Computed values

one Pd solute atom at a substitutional site 3.4 Å under the FM Ni(100) surface / r2SCAN+rVV10 on rescaled rev-vdW-DF2 geometries (remark: the same calculation in rev-vdW-DF2 missed its lab check on pure metals) / substitution energy (Pd taken from solid Pd, Ni returned to ferromagnetic solid Ni) 0.25 eV / segregation energy (from the like site 5.2 Å deep, negative if this site is favored) -0.02 eV
Nb in place of one Ta atom 4.2 Å below the Si-terminated TaSi2(10-12) surface / RPBE on rescaled rev-vdW-DF2 geometries (remark: the same calculation in rev-vdW-DF2 missed its lab check on pure metals) / substitution energy (Nb taken from solid Nb, Ta returned to solid Ta) -0.23 eV
Pd substituting for one Mo atom at a depth of 1.4 Å in Mo(100) / r2SCAN+rVV10 on rescaled rev-vdW-DF2 geometries (remark: the same calculation in rev-vdW-DF2 missed its lab check on pure metals) / substitution energy (Pd taken from solid Pd, Mo returned to solid Mo) 0.79 eV / segregation energy (from the like site 4.6 Å deep, negative if this site is favored) -0.11 eV
one Rh-for-Al substitution 5.3 Å deep in Al3Ta(110) with Al termination / BEEF-vdW on rescaled rev-vdW-DF2 geometries (remark: the same calculation in rev-vdW-DF2 missed its lab check on pure metals) / substitution energy (Rh taken from solid Rh, Al returned to solid Al) -0.18 eV
In substituting for one Al atom in the top layer of Al/Ru-terminated RuAl(110) / r2SCAN+rVV10 on rescaled rev-vdW-DF2 geometries (remark: the same calculation in rev-vdW-DF2 missed its lab check on pure metals; the slab may have a lower magnetic state) / substitution energy (In taken from gaseous InH3 minus 3/2 H2, Al returned to solid Al) -1.37 eV / segregation energy (from the like site 4.2 Å deep, negative if this site is favored) -1.41 eV
Ag_Ta in ε-TaN(10-11) (N termination, site depth 3.3 Å) / RPBE on rescaled rev-vdW-DF2 geometries (remark: the same calculation in rev-vdW-DF2 missed its lab check on pure metals) / substitution energy (Ag taken from solid Ag, Ta returned to solid Ta) 4.61 eV
Ga at an Pd site in a-Pd80Si20, mean over sites / PBEsol on r2SCAN geometries (remark: not checked against measurements; a learned potential made the glass) / substitution energy (against bulk Ga and bulk Pd) -0.35 eV
Li at an W site in a-Ta40W35Si25, mean over sites / PBEsol on r2SCAN geometries (remark: not checked against measurements; a learned potential made the glass; only 2 sites gave a value) / substitution energy (against bulk Li and bulk W) 0.54 eV
Pt_Al in NiAl(100) (Al-terminated, top-plane site) / BEEF-vdW on rescaled rev-vdW-DF2 geometries (remark: the same calculation in rev-vdW-DF2 missed its lab check on pure metals; the clean slab may be magnetic) / substitution energy (Pt taken from solid Pt, Al returned to solid Al) -0.88 eV
one S-for-Sc substitution 2.6 Å deep in ScSi(010) with Sc termination, axes c < a < b, S relaxes off the site / BEEF-vdW on rescaled rev-vdW-DF2 geometries (remark: the same calculation in rev-vdW-DF2 missed its lab check on pure metals; run without spin, though it may be magnetic) / substitution energy (S taken from gaseous H2S minus H2, Sc returned to solid Sc) 2.35 eV / segregation energy (from the like site 4.8 Å deep, negative if this site is favored) -0.06 eV
Be at an Ni site in a-Ni60Nb40, mean over sites / PBEsol on r2SCAN geometries (remark: not checked against measurements; a learned potential made the glass; only 2 sites gave a value) / substitution energy (against bulk Be and bulk Ni) 0.07 eV
Ir in place of one Al atom in the top plane of the Al/Co-terminated CoAl(110) surface / RPBE on rescaled rev-vdW-DF2 geometries (remark: the same calculation in rev-vdW-DF2 missed its lab check on pure metals) / substitution energy (Ir taken from solid Ir, Al returned to solid Al) 1.50 eV / segregation energy (from the like site 4.1 Å deep, negative if this site is favored) -0.66 eV
P at an Zr site in a-ZrB2, mean over sites / PBEsol on r2SCAN geometries (remark: not checked against measurements; a learned potential made the glass) / substitution energy (against bulk P and bulk Zr) 2.97 eV
Ag substituting for one Ti atom at a depth of 2.2 Å in Ti(0001) / RPBE on rescaled rev-vdW-DF2 geometries (remark: the same calculation in rev-vdW-DF2 missed its lab check on pure metals; magnetic, but relaxed without spin) / substitution energy (Ag taken from solid Ag, Ti returned to solid Ti) 0.59 eV / segregation energy (from the like site 4.5 Å deep, negative if this site is favored) 0.36 eV
Ga on one N site 4.3 Å below the TiN(100) surface / rev-vdW-DF2 (remark: this method missed its lab check on pure metals) / substitution energy (Ga taken from gaseous GaH3 minus 3/2 H2, N returned to gaseous NH3 minus 3/2 H2) 5.16 eV
single H_Si substitution 5.1 Å below the Si-terminated (021) surface of C49-TiSi2, axes a < c < b, H sits at the side of the vacancy, whose formation is included / BEEF-vdW on rescaled rev-vdW-DF2 geometries (remark: the same calculation in rev-vdW-DF2 missed its lab check on pure metals; the real surface would probably be partly covered by its own adatoms) / substitution energy (H taken from gaseous ½ H2, Si returned to solid Si) 2.04 eV